Computed values

- K2NiPd2O6 (potassium nickel palladium oxide) (C2/m, No. 12): r2SCAN+U CBM effective mass 2.30 m_0
- inverse perovskite Sr3SbN: r2SCAN+rVV10 CBM effective mass 0.29 m_0
- Sn3Te2I2 (C2/m, No. 12): r2SCAN+rVV10 CBM effective mass 0.31 m_0
- CaYInBr6 (calcium yttrium indium bromide) (P-31c, No. 163): r2SCAN+rVV10 CBM effective mass 1.30 m_0
- Na5LaW4O16 (sodium lanthanum tungsten oxide) (I41/a, No. 88): r2SCAN CBM effective mass 7.00 m_0
- BaCu3Ti4O12 (barium copper titanium oxide) (Im-3, No. 204): r2SCAN CBM effective mass 2.10 m_0
- C26H31NO3 (P1, No. 1): r2SCAN+rVV10 CBM effective mass 4.90 m_0
- BiTeO3F (P21/m, No. 11): r2SCAN CBM effective mass 1.20 m_0
- Rb2Fe4O7 (rubidium iron oxide) (P-31m, No. 162): r2SCAN+U CBM effective mass 7.00 m_0
- Cs2RaBr4 (cesium radium bromide) (I-42d, No. 122): r2SCAN+rVV10 CBM effective mass 0.33 m_0
- BaHoFe2O5 (barium holmium iron oxide) (Pmma, No. 51): r2SCAN+U CBM effective mass 1.20 m_0
- C10H28Cl4P4Si (P-1, No. 2): r2SCAN+rVV10 CBM effective mass 1.60 m_0
- Li4CrNbO6 (C2): r2SCAN+U CBM effective mass 2.50 m_0
- CuNa5O2Te (P4/mmm, No. 123): r2SCAN CBM effective mass 1.00 m_0
- Na2CaMnF6 (R3): r2SCAN+U CBM effective mass 0.58 m_0
- C17H9Cl2NO3Zn (P-1, No. 2): r2SCAN+rVV10 CBM effective mass 5.40 m_0
- ordered Cs1.5K0.5TlH3 (P-3m1, No. 164): r2SCAN+rVV10 CBM effective mass 0.40 m_0
- CuZnBr3 (copper zinc bromide) (C2/m, No. 12): r2SCAN+rVV10 CBM effective mass 0.32 m_0
- Ag(C8H6ON4S)(PF6) (Cm): r2SCAN+rVV10 CBM effective mass 2.80 m_0
- Sr2InRuO6 (strontium indium ruthenium oxide) (Fm-3m, No. 225): r2SCAN CBM effective mass 2.20 m_0
- ordered Rb0.5K0.5NaS (P4mm, No. 99): r2SCAN+rVV10 CBM effective mass 0.32 m_0
- Cu4HfSe4 (copper hafnium selenide) (I-42m, No. 121): r2SCAN CBM effective mass 0.34 m_0
- AgHg2PO4 (Pbam): r2SCAN CBM effective mass 0.37 m_0
- terbium iron garnet (Ia-3d, No. 230): r2SCAN+U CBM effective mass 1.10 m_0
- CsTbS2 (cesium terbium sulfide) (R-3m, No. 166): r2SCAN+rVV10 CBM effective mass 0.47 m_0
- Cs2Li2HfTe4 (C222): r2SCAN+rVV10 CBM effective mass 0.99 m_0
- ScBa2O3F (P4/nmm, No. 129): r2SCAN CBM effective mass 0.69 m_0
- K4ZnP2 (potassium zinc phosphide) (R-3m, No. 166): r2SCAN+rVV10 CBM effective mass 0.30 m_0
- TbSeI (Pmmn, No. 59): r2SCAN+rVV10 CBM effective mass 0.82 m_0
- chromium tantalate (C2/m, No. 12): r2SCAN+U CBM effective mass 1.40 m_0
- Sr2P7Br (P213): r2SCAN CBM effective mass 3.80 m_0
- AgNi(SO4)2 (C2/m): r2SCAN+U CBM effective mass 1.70 m_0